Simulation summary

gaseous FeCpEt(CO), name: carbonyl(cyclopentadienyl)(ethyl)iron | B2GP-PLYP-D3(BJ)//ωB97X-D3(BJ) (remark: not checked against measurements; the double hybrid and the other functionals disagree; a ground state's spin is unsure; spin-contaminated) | AEA with rearrangement upon electron attachment: 0.09 eV
gaseous HfF2(OH)2, name: difluorodihydroxohafnium | PBE0-D3(BJ)//ωB97X-D3(BJ) (remark: not checked against measurements; the ion is at best metastable; a dipole-bound anion wouldn't show in this basis) | adiabatic electron affinity (EA_a): -0.22 eV
gaseous AlH(OH)2, name: hydridodihydroxoaluminium | ωB97M-V//ωB97X-D3(BJ) (remark: not checked against measurements; the ion is at best metastable) | adiabatic electron affinity (EA_a): -0.15 eV | anion VDE: 0.71 eV
gaseous GaMe2(CH2SiMe3), name: dimethyl(trimethylsilylmethyl)gallium | PBE0-D3(BJ)//ωB97X-D3(BJ) (remark: not checked against measurements; the ion is at best metastable) | adiabatic electron affinity (EA_a): 0.01 eV | anion VDE: 0.78 eV
gaseous Ta(SH)4, name: tetrakis(sulfanyl)tantalum | CCSD(T)//ωB97X-D3(BJ) (remark: not checked against measurements; a ground state's spin is unsure) | adiabatic electron affinity (EA_a): 1.47 eV | anion VDE: 1.73 eV
gaseous BEt2Cl, name: chlorodiethylborane | ωB97M-V//ωB97X-D3(BJ) (remark: not checked against measurements; the ion is at best metastable) | adiabatic electron affinity (EA_a): -0.42 eV | anion VDE: 0.44 eV
gaseous SnH3Et, name: ethyltrihydridotin | PBE0-D3(BJ)//ωB97X-D3(BJ) (remark: not checked against measurements; the ion is at best metastable) | adiabatic electron affinity (EA_a): -0.51 eV | anion VDE: 0.90 eV
gaseous CH3CH2CH2CH2NH | ωB97M-V//ωB97X-D3(BJ) (remark: not checked against measurements) | adiabatic electron affinity (EA_a): 0.61 eV